[PBEsol + Boltzmann transport with a constant mean free path] CaPdPb (space group P-62m), r2SCAN-optimized geometry (remark: the same calculation in r2SCAN missed its lab check): low-field ordinary Hall constant at 295 K for a field applied along the a direction (positive if hole-like) = 2.30 ×10⁻¹⁰ m³/C, initial slope dρ_H/dB of the ordinary Hall resistivity at 295 K for B ∥ c (negative if electron-like) = 6.51 ×10⁻¹⁰ m³/C, orientation-averaged normal Hall coefficient at 295 K (low field, negative for n-type conduction) = 3.70 ×10⁻¹⁰ m³/C
[HSE06 + Boltzmann transport with a constant mean free path] thiospinel CuIr2S4, r2SCAN-optimized geometry (remark: the same calculation in r2SCAN missed its lab check; the mean Hall coefficient's sign depends on the scattering that is assumed): low-field Hall coefficient R_0 at T = 295 K = 1.26 ×10⁻¹⁰ m³/C